Computed values

Fe2(HPO3)F2 (Pnma) by r2SCAN+U shifted to the HSE06 gap → RI (long-wavelength limit) 1.67, high-frequency relative permittivity 2.77, refractive index n (λ = 589 nm) 1.68, long-wavelength Δn 0.032, double refraction for 589 nm light 0.034, V_d 52
orthorhombic C2Fe2Sc (Fddd, No. 70) by r²SCAN → absorption cross section per unit volume of a small sphere in water from 400 to 700 nm 15 μm²/μm³, absorption cross section per unit volume of a small sphere in water from 700 to 1350 nm 5.0 μm²/μm³
rhombohedral I6IrK2O18 (R-3, No. 148) by HSE06 → theoretical energy band gap 1.79 eV
triclinic Al11Ni4 (P-1, No. 2) by r²SCAN → L* 84, CIE 1976 a* coordinate 0.00, b* (CIELAB color) 3, chroma in the CIE L*a*b* colour space 3
tetragonal neodymium oxytelluride (I4/mmm, No. 139) by r2SCAN shifted to the HSE06 gap → RI (long-wavelength limit) 2.49, high-frequency relative permittivity 6.18, refractive index n (λ = 589 nm) 2.66, long-wavelength Δn 0.198, double refraction for 589 nm light 0.286, direct-transition absorption onset at α = 1 × 10⁴ cm⁻¹ 2.96 eV
tetragonal CeCoGeH (P4/nmm, No. 129) by r²SCAN → Ce 5d electron count per atom (filled states) 2.2, cerium 5d band centre (filled states only, Fermi level at zero) -2.95 eV, Ce 4f electron count per atom (filled states) 1.1, cerium 4f band centre (filled states only, Fermi level at zero) -0.43 eV, Co 3d electron count per atom (filled states) 7.8, cobalt 3d band centre (filled states only, Fermi level at zero) -2.13 eV
monoclinic Ac5O12Os2 (C2/m, No. 12) by r²SCAN → average Bader volume of Ac 22.4 Å³, average Bader volume of Os 11.4 Å³, average Bader volume of O 14.8 Å³
orthorhombic AgCrS4Ti (I212121, No. 24) by r2SCAN shifted to the HSE06 gap → theoretical absorption threshold measured from the band-gap energy 0.14 eV, direct-transition absorption onset at α = 10 × 10⁴ cm⁻¹ 1.40 eV, α_direct at λ = 589 nm 26 per μm, ideal PCE at 0.5 μm absorber thickness (direct transitions only) 20.9 %
SrNi5Si2 (Immm) by r²SCAN → stiffness matrix element C44 41.3 GPa, stiffness matrix element C55 87.4 GPa, stiffness matrix element C66 71.6 GPa
BaLu2O4 (Fd-3m) by r2SCAN shifted to the HSE06 gap → direct-transition absorption onset at α = 10 × 10⁴ cm⁻¹ 6.06 eV, α_direct at λ = 589 nm 0.00 per μm, ideal PCE at 0.5 μm absorber thickness (direct transitions only) 0.0 %
orthorhombic Au10Cd3Y4 (Cmce, No. 64) by r²SCAN → PDOS(E_F) of yttrium 4d orbitals per eV per atom of Y 0.86, PDOS(E_F) of gold 5d orbitals per eV per atom of Au 0.053, PDOS(E_F) of cadmium 4d orbitals per eV per atom of Cd 0.007
Ruddlesden-Popper F7K3Zn2 by r²SCAN → bulk modulus B_0 63 GPa